Calculated properties

We ran r2SCAN+D3(BJ) on SnHf<sub>2</sub>Te<sub>6</sub> (C2/m, no. 12) (fixed Hf<sub>2</sub>VTe<sub>6</sub> cell) and found that its mean NN distance is 2.852 angstrom and its Sn-site bond length averaged over the 6 nearest neighbours is 2.922 angstrom.